hydrodresserite (BaAl2(CO3)2(OH)4·3H2O): calculated and measured properties

### Density
| source | value | notes |
|---|---|---|
| r²SCAN+rVV10 | 2.93 g/cm³ | calculated |
| expt. | 2.817 g/cm³ | hydrodresserite, calculated from X-ray cell |
| expt. | 2.8 g/cm³ | hydrodresserite, measured specific gravity |
| expt. | 2.81 g/cm³ | hydrodresserite, calculated from X-ray cell |